Computed values

Q: What does LAK give for Al₄NP₂Sb (P4̄m2, tetragonal)?
A: The calculated smallest direct gap is 0.647 eV.

Task: estimate the DFT (LDA) result for ZnSr₂I₆ (C2/m, monoclinic).
Answer: calculated smallest direct gap 1.919 eV

Task: estimate the DD-r2SCANH result for RbClF (I4/mmm, tetragonal) (at the lattice parameters of CsClF).
Answer: calculated smallest direct gap 7.242 eV

Task: estimate the DD-RSH-CAM result for NbTl₂NaSe₄ (I4̄2m, tetragonal).
Answer: calculated smallest direct gap 2.663 eV